Formula	Case	Functional	Remark	Shortest Al-O bond distance [Å]	Largest bond length d(Al–O) [Å]	Surface–adsorbate Al–Cl bond length [Å]
hydroxylated α-Al₂O₃(0001) surface with 5.1 terminal and 5.1 bridging OH groups per nm²	surface Al atom (bonded to 3 O, and to Cl of the adsorbate; 1.7 Å below the adsorbate-free surface's top heavy atom) beside reacted BCl3 (split into BCl2 (on O) and Cl (on Al)), coverage 0.73 × 10¹⁴ cm⁻²	r²SCAN+rVV10	other products may be lower	1.73	1.83	2.11